tetragonal GeSi4C5 [I-4] by DFT-PBEsol (remark: doubtful) => average electron effective mass 0.30 m_e
monoclinic Sc3Y2Al3N8 [Cm], using the Sc3In2Al3N8 cell parameters by DFT-r2SCAN => mean nearest-neighbor separation 2.059 Å, average Y-site bond length (6 nearest neighbors) 2.283 Å
tetragonal Sc2InAlN4 [P4/mmm], -1.5% strain applied along the [001] axis by DFT-HSE06 => theoretical lowest direct band-gap energy E_dir 2.004 eV
monoclinic RuCo6Ni [Pm], ε = -2.25% along [001], all other strain components zero by DFT-PBEsol => near-Fermi-level density of states (DOS, window half-width ≈ 0.2 eV) 1.390 states/eV per atom, spin polarization near the Fermi level -30.25 %, maximum local spin moment 1.624 μ_B, uniaxial stress (+ tensile, − compressive) -10.37 GPa
cubic Cr7CdO12 [Im-3] by DFT-r2SCAN => maximum local spin moment 3.030 μ_B
WIrO4 [P-6m2] by PBE+D3(BJ) => enthalpy of formation -0.8 eV/atom
zinc-blende CdTe [F-43m] by DFT-PBEsol (remark: doubtful) => mean electronic dielectric constant ε∞ 9.302, n∞ (orientational average) 3.050; vs expt.: electronic permittivity 7.1 (zincblende, 300 K), refractive index 2.84 (zincblende, single crystal, at 1000 nm)
CoBrCl, ultrathin sheet by PW91 => magnetic moment 1.0 Bohr magnetons per atom
rutile TiO2 [P4_2/mnm], 12 GPa by DFT-PBEsol => directional harmonic mean hole mass ⟨1/mh*⟩⁻¹ 2.267 m_e; vs expt.: TiO2 (anatase, I41/amd) at ambient pressure: hole mass 0.8 m_e (298 K)
tetragonal CuFe2Co2Ni7 [P-4m2], +3.38% shear deformation between [110] and [001] by DFT-PBEsol => mean nearest-neighbor separation 2.408 Å, minimum distance from Cu to its nearest neighbors 2.449 Å, longest Cu bond length in the first coordination shell 2.523 Å
rhombohedral InScGaAlO6 [R3] by MACE-MPA-0 (machine-learned potential) => volume per atom 11 Å3/atom
tetragonal LaNiSi [I4_1md], biaxially strained by -4.5% in the (001) plane, cell otherwise fixed by DFT-r2SCAN => mean nearest-neighbor separation 2.555 Å, minimum distance from Si to its nearest neighbors 2.309 Å, longest Si bond length in the first coordination shell 2.333 Å
orthorhombic TiSi2O6 [C222], 2 GPa by DFT (LDA) => directional harmonic mean hole mass ⟨1/mh*⟩⁻¹ 1.998 m_e
tetragonal Au2In5 [I4/mmm], 8 GPa by SevenNet-l3i5 (machine-learned potential) => volume per atom 21 Å3/atom
hexagonal MnPtGa [P6_3/mmc], ε = +1% along [1-100], all other strain components zero by DFT-PBEsol => mean nearest-neighbor separation 2.549 Å, minimum distance from Mn to its nearest neighbors 2.667 Å, longest Mn bond length in the first coordination shell 2.847 Å
hexagonal Cr2CN [P-6m2], -3% strain applied along the [0001] axis by DFT-PBE => volume per atom 8 Å3/atom